crystal & space group & case & method & result \\
\hline
BaTiO2S & Pm & -2.4% uniaxial strain along [010] & SevenNet-0 (machine-learned potential) & average volume per atom 18.2 Å3/atom \\
ScB$_3$N$_4$ & Imm2 & on the lattice of AlB3N4 & rVV10 & mean nearest-neighbour distance 1.496 Å; average Sc-site bond length (3 nearest neighbors) 1.763 Å \\
NaAgCl$_2$ & R3m & - & DFT (PBEsol) & c$_{33}$ 30.67 GPa; c$_{44}$ 1.91 GPa; ν$_H$ 0.448; aggregate compressional wave velocity V$_P$ 3.109 km/s; isotropic aggregate V$_S$ 0.951 km/s; Debye temperature from elastic constants 107.3 K \\
PbHfH$_6$ & C2/m & - & PET-OMAD-S (machine-learned potential) & formation energy per atom 0.03 eV per atom \\